r2SCAN gives a (1 0 1)-oriented CaMg2Cu4 surface in I4/mcm, #140 (t_film = 11.1 Å) a D(E) averaged from about 0.2 eV below to about 0.2 eV above EF of 0.392 states/eV per atom.
r²SCAN+SOC predicts that a (0 1 0)-oriented Hg2Zn2S3Se surface in Cm, #8 (t_film = 6.0 Å) (remark: doubtful: it includes the strain energy of another functional's geometry) has a γ_surf of 0.32 J m⁻².
HSE06 predicts that a (1 1 0)-oriented FePt4Ni4 surface in I4/mmm, #139 (t_film = 11.1 Å) (remark: doubtful: it includes the strain energy of another functional's geometry) has a γ_surf of 1.66 J m⁻².
r2SCAN predicts that iron incorporated on the titanium sublattice in Ti2InN MAX phase (1 in every 16 substituted) has a D(E) averaged from about 0.4 eV below to about 0.4 eV above EF of 0.501 states/eV per atom, an electron spin polarization in an energy window around EF of -8.22 %, a total spin magnetic moment of the cell of 2.367 Bohr magnetons and a largest local magnetic moment (spin contribution) of 2.876 Bohr magnetons.
v2-sregTM gives BaRh6Ge4 in P-6m2, #187 a D(E) averaged from about 0.4 eV below to about 0.4 eV above EF of 0.425 states/eV per atom.
PET-OMat-S (machine-learned potential) gives Ti2VS4Te2 in C2/m, #12 (remark: doubtful: it includes the strain energy of another functional's geometry) a heat of formation of -0.96 eV per atom.
PET-MAD-S 1.6 (machine-learned potential) predicts that Ca4Ir in I41/amd, #141 has a Voigt–Reuss–Hill shear modulus of 17.36 GPa, a Hill-averaged Young's modulus of 43.70 GPa, a C11 of 66.24 GPa, a C12 of 17.08 GPa, a C13 of 19.25 GPa and a C33 of 37.02 GPa.
PET-OMat-S (machine-learned potential) gives the (010) surface of Ta2Se3 in P21/m (8.4 Å film) a γ_surf of 0.82 J m⁻².
r²SCAN+rVV10 predicts that Ca2Mn3O8 in C2/m, #12 (remark: not the ground state) has a magnetization M of 0.69 μ_B/atom.
HSE12s gives a (10-10)-oriented Ca3Pd2In3Ge surface in P-62m, #189 (t_film = 6.6 Å) (remark: doubtful) a D(E) averaged from about 0.2 eV below to about 0.2 eV above EF of 0.463 states/eV per atom.
PBEsol gives CaGaI3 in C2/m, #12 (remark: without LO-TO splitting) a highest phonon wavenumber at q = 0 (without LO–TO splitting) of 191 cm⁻¹.
r2SCAN predicts that a neutral In vacancy (site 1 of 2) in InAlN2 in Pmn21 (32-atom cell, from the pure elements) has an E_f of 5.89 eV.
HSE06 predicts that a two-dimensional (2D) nanosheet of SnZnSSe in P3m1, #156 (1-layer slab) has a me* of 0.56 m_e.
r2SCAN predicts that Ca3Cu7Zn2 in R-3m, #166 has a D(E) averaged from about 0.4 eV below to about 0.4 eV above EF of 0.448 states/eV per atom, a Voigt–Reuss–Hill shear modulus of 25.30 GPa, a Hill-averaged Young's modulus of 68.69 GPa, a C11 of 104.8 GPa, a C12 of 66.54 GPa and a C13 of 62.11 GPa.
HSE06 predicts that Ba3Sr3As4P2 in P-62m, #189 has a calculated largest Eg near the Fermi energy of 0.956 eV and a calculated electronic gap between occupied and empty levels of 0.956 eV.
LDA+U gives a two-dimensional (2D) nanosheet of UNI in P4/nmm, #129 (2-layer slab) a largest local magnetic moment (spin contribution) of 2.001 Bohr magnetons.
PBEsol predicts that tantalum incorporated on the polonium sublattice in PoSbBr in P3m1, #156 (1 in every 9 substituted) (remark: doubtful: the moment doesn't fit the electron count, so bands are partly filled on this k-mesh) has a total spin magnetic moment of the cell of 0.752 Bohr magnetons and a largest local magnetic moment (spin contribution) of 0.512 Bohr magnetons.
r2SCAN predicts that the (11-20) surface of Sr2AuN in R-3m (5.7 Å film) (remark: doubtful) has a work function Φ of 2.71 eV.
PBEsol predicts that the (010) surface of Au2Ag3 in Immm (6.1 Å film) has a D(E) averaged from about 0.2 eV below to about 0.2 eV above EF of 0.302 states/eV per atom.
PBEsol predicts that Mg20NiRh15Bi4 in I4mm, #107 has a D(E) averaged from about 0.4 eV below to about 0.4 eV above EF of 0.543 states/eV per atom.
PBEsol gives CSi3 in Pmmn a heat of formation of 0.14 eV per atom.
PBEsol predicts that Sr2Cu3Al6 in P31m, #157 has a D(E) averaged from about 0.4 eV below to about 0.4 eV above EF of 0.452 states/eV per atom.
r2SCAN predicts that Na3AgTe4O14 in C2/m, #12 has a ρ_calc of 5.519 g/cm³, an average nearest-neighbour interatomic distance of 1.975 Å, a lattice parameter a of 10.41 Å, a b of 10.10 Å, a lattice parameter c of 7.232 Å and a cell angle beta (conventional cell) of 133.9 degrees.
BEEF-vdW predicts that the (010) surface of InGaB2As4 in P1 (9.2 Å film) has a calculated lowest direct band-gap energy E_dir of 0.683 eV.
rVV10 gives a two-dimensional (2D) nanosheet of Bi5SbS4Te5 in Cm, #8 (1-layer slab) a me* of 0.11 m_e.
HSE06+D3(BJ) predicts that Ti3Se3S2Te in Cm, #8 has a D(E) averaged from about 0.4 eV below to about 0.4 eV above EF of 0.183 states/eV per atom.
mBEEF gives Y4As3Sb in Cmmm, #65 a D(E) averaged from about 0.4 eV below to about 0.4 eV above EF of 0.091 states/eV per atom.
PBEsol gives NbW3Pt2Al6 in R3m, #160 a bulk modulus of 202 GPa.
r²SCAN+D4 gives the (110) surface of BeCN2 in I-42d (5.4 Å film) (remark: doubtful: it includes the strain energy of another functional's geometry) a γ_surf of 0.44 J m⁻².
r2SCAN predicts that strontium incorporated on the barium sublattice in BaP3 in P21/c, #14 (1 in every 8 substituted) has a lattice parameter a of 6.509 Å, a b of 7.809 Å, a lattice parameter c of 8.212 Å, a mean dopant–neighbour distance over the 10 closest atoms of 3.356 Å and a ΔV_atom/V_atom of -0.934 %.
r2SCAN predicts that Ag substituting for Rh in BaRhB in P4/nmm (1 in 8) has a D(E) averaged from about 0.4 eV below to about 0.4 eV above EF of 0.608 states/eV per atom.
rVV10 gives a two-dimensional (2D) nanosheet of SiSe2 in P-4m2, #115 (1-layer slab) an IP of 4.88 eV.